R-3m KNdTe2(0001) on I41/a SrWO4(112)
functional: r²SCAN+rVV10 with HSE06 band edges
remark: 4f levels left out
valence band offset of KNdTe$_2$ with respect to SrWO$_4$: 5.60 eV
conduction band offset of KNdTe$_2$ with respect to SrWO$_4$: 1.24 eV

ZnO (10$\bar{1}$0) [P6$_3$mc]/MgO$_2$H$_2$ (0001) [P$\bar{3}$m1] interface
functional: r²SCAN+rVV10 with HSE06 band edges
valence band offset of ZnO with respect to MgO$_2$H$_2$: 1.67 eV
conduction band offset of ZnO with respect to MgO$_2$H$_2$: -2.35 eV

ZnP$_2$ (001) [P4$_3$2$_1$2]/Si$_2$CN$_4$ (100) [Aea2] interface
functional: r²SCAN+rVV10 with HSE06 band edges
valence band offset of ZnP$_2$ with respect to Si$_2$CN$_4$: 1.43 eV
conduction band offset of ZnP$_2$ with respect to Si$_2$CN$_4$: -2.21 eV

CdSe (10$\bar{1}$0) [P6$_3$mc]/CaZn$_2$As$_2$ (0001) [P$\bar{3}$m1] interface
functional: r²SCAN+rVV10 with HSE06 band edges
valence band offset of CdSe with respect to CaZn$_2$As$_2$: -1.04 eV
conduction band offset of CdSe with respect to CaZn$_2$As$_2$: -0.793 eV

BaMg$_2$Bi$_2$ (10$\bar{1}$1) [P$\bar{3}$m1]/CaO (100) [Fm$\bar{3}$m] interface
functional: r²SCAN+rVV10 with HSE06 band edges
valence band offset of BaMg$_2$Bi$_2$ with respect to CaO: 3.16 eV
conduction band offset of BaMg$_2$Bi$_2$ with respect to CaO: -1.59 eV

KCuO$_2$ (010) [Cmcm]/La$_2$O$_3$ (0001) [P$\bar{3}$m1] interface
functional: r²SCAN+rVV10 with HSE06 band edges
valence band offset of KCuO$_2$ with respect to La$_2$O$_3$: 1.23 eV
conduction band offset of KCuO$_2$ with respect to La$_2$O$_3$: -1.10 eV

P4/nmm SnO(001) on I4/mmm Li2CN2(101)
functional: r²SCAN+rVV10 with HSE06 band edges
valence band offset of SnO with respect to Li$_2$CN$_2$: 0.920 eV
conduction band offset of SnO with respect to Li$_2$CN$_2$: -3.76 eV

Ar (100) [Fm$\bar{3}$m]/PrN (100) [Fm$\bar{3}$m] interface, coincidence cell 2
functional: r²SCAN+rVV10 with HSE06 band edges
remark: 4f levels left out
valence band offset of Ar with respect to PrN: -7.99 eV
conduction band offset of Ar with respect to PrN: 2.01 eV

R-3m NaYS2(0001) on P-1 In4Sn3O12(001)
functional: r²SCAN+rVV10 with HSE06 band edges
valence band offset of NaYS$_2$ with respect to In$_4$Sn$_3$O$_{12}$: 1.83 eV
conduction band offset of NaYS$_2$ with respect to In$_4$Sn$_3$O$_{12}$: 2.23 eV

HfZrO$_4$ (001) [P$\bar{1}$] [baddeleyite (001)]/Ba$_2$OTe (001) [P4/nmm] interface
functional: r²SCAN+rVV10 with HSE06 band edges
valence band offset of HfZrO$_4$ with respect to Ba$_2$OTe: -2.64 eV
conduction band offset of HfZrO$_4$ with respect to Ba$_2$OTe: 0.312 eV

Ibam SiSe2(010) on P21/c SrBiO3(010)
functional: r²SCAN+rVV10 with HSE06 band edges
valence band offset of SiSe$_2$ with respect to SrBiO$_3$: -1.13 eV
conduction band offset of SiSe$_2$ with respect to SrBiO$_3$: 0.432 eV

cubic Si(100) with a cubic K2PtCl6(110) overlayer, coincidence cell 4
functional: r²SCAN+rVV10 with HSE06 band edges
valence band offset of K$_2$PtCl$_6$ with respect to Si: -2.09 eV
conduction band offset of K$_2$PtCl$_6$ with respect to Si: -0.277 eV

PbBr$_2$ (001) [Pnma]/Al$_2$O$_3$ (01$\bar{1}$2) [R$\bar{3}$c] interface, coincidence cell 2
functional: r²SCAN+rVV10 with HSE06 band edges
valence band offset of PbBr$_2$ with respect to Al$_2$O$_3$: 1.42 eV
conduction band offset of PbBr$_2$ with respect to Al$_2$O$_3$: -3.27 eV

F-43m CdSe(110) on I4/mmm Ba2ZrO4(110), fit 3
functional: r²SCAN+rVV10 with HSE06 band edges
valence band offset of CdSe with respect to Ba$_2$ZrO$_4$: 1.48 eV
conduction band offset of CdSe with respect to Ba$_2$ZrO$_4$: -1.74 eV

P-3m1 Er2O2Se(0001) on Fd-3m Si(111), fit 4
functional: r²SCAN+rVV10 with HSE06 band edges
remark: 4f levels left out
valence band offset of Er$_2$O$_2$Se with respect to Si: -1.25 eV
conduction band offset of Er$_2$O$_2$Se with respect to Si: 0.613 eV

MgCN$_2$ (01$\bar{1}$2) [R$\bar{3}$m]/SnO (001) [P4/nmm] interface
functional: r²SCAN+rVV10 with HSE06 band edges
valence band offset of MgCN$_2$ with respect to SnO: -1.65 eV
conduction band offset of MgCN$_2$ with respect to SnO: 3.14 eV

P42/mnm TiO2(101) on P-31m SrSb2O6(11-20)
functional: r²SCAN+rVV10 with HSE06 band edges
valence band offset of TiO$_2$ with respect to SrSb$_2$O$_6$: 2.03 eV
conduction band offset of TiO$_2$ with respect to SrSb$_2$O$_6$: 0.554 eV

Ge (100) [Fd$\bar{3}$m]/NaInS$_2$ (10$\bar{1}$4) [R$\bar{3}$m] interface
functional: r²SCAN+rVV10 with HSE06 band edges
valence band offset of Ge with respect to NaInS$_2$: 2.46 eV
conduction band offset of Ge with respect to NaInS$_2$: 0.324 eV

P-1 HfZrO4(110) [baddeleyite (110)] on R-3c Ba3W2O9(11-20)
functional: r²SCAN+rVV10 with HSE06 band edges
valence band offset of HfZrO$_4$ with respect to Ba$_3$W$_2$O$_9$: 0.195 eV
conduction band offset of HfZrO$_4$ with respect to Ba$_3$W$_2$O$_9$: 0.640 eV

Ca$_4$Bi$_2$O (001) [I4/mmm]/SnO$_2$ (100) [P4$_2$/mnm] interface
functional: r²SCAN+rVV10 with HSE06 band edges
valence band offset of Ca$_4$Bi$_2$O with respect to SnO$_2$: 3.39 eV
conduction band offset of Ca$_4$Bi$_2$O with respect to SnO$_2$: 1.46 eV

GeS (100) [Pnma]/BeTe (110) [F$\bar{4}$3m] interface
functional: r²SCAN+rVV10 with HSE06 band edges
valence band offset of GeS with respect to BeTe: 0.411 eV
conduction band offset of GeS with respect to BeTe: -0.284 eV

PbTiO$_3$ (210) [P4mm]/Li$_3$TaO$_4$ (001) [C2/c] interface
functional: r²SCAN+rVV10 with HSE06 band edges
valence band offset of PbTiO$_3$ with respect to Li$_3$TaO$_4$: 1.60 eV
conduction band offset of PbTiO$_3$ with respect to Li$_3$TaO$_4$: -1.70 eV

KHgF$_3$ (100) [Pm$\bar{3}$m]/KCl (100) [Fm$\bar{3}$m] interface
functional: r²SCAN+rVV10 with HSE06 band edges
valence band offset of KHgF$_3$ with respect to KCl: 0.771 eV
conduction band offset of KHgF$_3$ with respect to KCl: -3.66 eV

Hf$_2$N$_2$S (01$\bar{1}$1) [P$\bar{3}$m1]/GeO$_2$ (100) [P4$_2$/mnm] interface
functional: r²SCAN+rVV10 with HSE06 band edges
valence band offset of Hf$_2$N$_2$S with respect to GeO$_2$: 3.73 eV
conduction band offset of Hf$_2$N$_2$S with respect to GeO$_2$: 1.73 eV